First-principles data

Compound  Space group  System  Functional  Result
CTa$_2$  -  (11$\bar{2}$0) surface slab, thickness t ≈ 8 Å  GGA-PBEsol  electronic density of states near the Fermi level (within about 0.2 eV) 0.638 states/eV per atom
ordered TaW$_{0.5}$Mo$_{0.5}$  P4mm  -  v2-sregTM  electronic density of states near the Fermi level (within about 0.2 eV) 0.614 states/eV per atom; ⟨v$_F$⟩ 6.931 10⁵ m/s